{"compound": "NbWO5", "space_group": "C2/c", "method": "r2SCAN+U", "abs(m_spin) on W (SOC) [μB]": 0.41}
{"compound": "FeAuBrCl3", "space_group": "P1", "method": "r2SCAN+U+rVV10", "abs(m_spin) on Fe (SOC) [μB]": 3.82, "abs(m_spin) on Cl (SOC) [μB]": 0.13}
{"compound": "K2CrNpTe4", "space_group": "P2/m", "method": "r2SCAN+rVV10", "abs(m_spin) on Cr (SOC) [μB]": 3.47, "abs(m_spin) on Np (SOC) [μB]": 3.58, "net μ_spin (SOC) [μB per formula unit]": 6.89}
{"compound": "tetragonal SnCoCu2S4", "space_group": "I-42m", "method": "DFT-r2SCAN", "abs(m_spin) on Co (SOC) [μB]": 2.24}
{"compound": "orthorhombic Sn2GaMnS5", "space_group": "Cmc2_1", "method": "r2SCAN+rVV10", "abs(m_spin) on Mn (SOC) [μB]": 3.72}
{"compound": "cubic AuMn2Se4", "space_group": "Fd-3m", "method": "DFT-r2SCAN", "abs(m_spin) on Mn (SOC) [μB]": 3.78, "abs(m_spin) on Se (SOC) [μB]": 0.16, "net μ_spin (SOC) [μB per formula unit]": 7.04}
{"compound": "CsNpTe2", "space_group": "R-3m", "method": "r2SCAN+rVV10", "abs(m_spin) on Np (SOC) [μB]": 3.73, "net μ_spin (SOC) [μB per formula unit]": 3.88}
{"compound": "orthorhombic PaAgKSe3", "space_group": "Cmcm", "method": "r2SCAN+rVV10", "abs(m_spin) on Pa (SOC) [μB]": 0.91}
{"compound": "orthorhombic PaAgRbSe3", "space_group": "Cmcm", "method": "r2SCAN+rVV10", "abs(m_spin) on Pa (SOC) [μB]": 0.91}
{"compound": "In3PuS6", "space_group": "P21/m", "method": "DFT-r2SCAN", "abs(m_spin) on Pu (SOC) [μB]": 4.52, "net μ_spin (SOC) [μB per formula unit]": 4.84}
{"compound": "Sr2ScIrO6", "space_group": "C2/m", "method": "DFT-r2SCAN", "abs(m_spin) on Ir (SOC) [μB]": 0.73, "net μ_spin (SOC) [μB per formula unit]": 1.75}
{"compound": "orthorhombic CrBiNa2F8", "space_group": "Cmmm", "method": "r2SCAN+U", "abs(m_spin) on Cr (SOC) [μB]": 2.38, "net μ_spin (SOC) [μB per formula unit]": 3.00}
{"compound": "Li2Tl2USe4", "space_group": "C2/m", "method": "r2SCAN+rVV10", "abs(m_spin) on U (SOC) [μB]": 1.88, "net μ_spin (SOC) [μB per formula unit]": 1.92}
{"compound": "cubic InRuCoTa", "space_group": "F-43m", "method": "DFT-r2SCAN", "abs(m_spin) on Co (SOC) [μB]": 1.49, "abs(m_spin) on Ru (SOC) [μB]": 0.21}
{"compound": "monoclinic PuIn3Cl6", "space_group": "P2_1/c", "method": "r2SCAN+U", "abs(m_spin) on Pu (SOC) [μB]": 4.55, "net μ_spin (SOC) [μB per formula unit]": 4.85}
{"compound": "trigonal ZrMnI6", "space_group": "P-31c", "method": "r2SCAN+U+rVV10", "abs(m_spin) on Mn (SOC) [μB]": 4.60}
{"compound": "FrFePO4·6H2O", "space_group": "Imm2", "method": "r2SCAN+U", "abs(m_spin) on Fe (SOC) [μB]": 3.51, "net μ_spin (SOC) [μB per formula unit]": 4.00}
{"compound": "triclinic NpAg2KCl8", "space_group": "P-1", "method": "r2SCAN+rVV10", "abs(m_spin) on Ag (SOC) [μB]": 0.18, "abs(m_spin) on Np (SOC) [μB]": 2.68, "net μ_spin (SOC) [μB per formula unit]": 1.88}
{"compound": "hexagonal CrPt3O8", "space_group": "P6_3mc", "method": "DFT-r2SCAN", "abs(m_spin) on Cr (SOC) [μB]": 2.03, "net μ_spin (SOC) [μB per formula unit]": 2.03}
{"compound": "triclinic PuBi6O12", "space_group": "P-1", "method": "r2SCAN+U", "abs(m_spin) on Pu (SOC) [μB]": 1.72, "net μ_spin (SOC) [μB per formula unit]": 1.87}
{"compound": "orthorhombic SnRuTi", "space_group": "Pnma", "method": "DFT-r2SCAN", "abs(m_spin) on Ti (SOC) [μB]": 0.34, "net μ_spin (SOC) [μB per formula unit]": 0.41}
{"compound": "orthorhombic CrFr2S2", "space_group": "Ibam", "method": "r2SCAN+rVV10", "abs(m_spin) on Cr (SOC) [μB]": 3.19}
{"compound": "trigonal VTaMnO6", "space_group": "P-31c", "method": "r2SCAN+U", "abs(m_spin) on Mn (SOC) [μB]": 4.20}
{"compound": "tetragonal Ga3Pt12Rh", "space_group": "P4/mmm", "method": "DFT-r2SCAN", "abs(m_spin) on Rh (SOC) [μB]": 0.77, "net μ_spin (SOC) [μB per formula unit]": 1.56}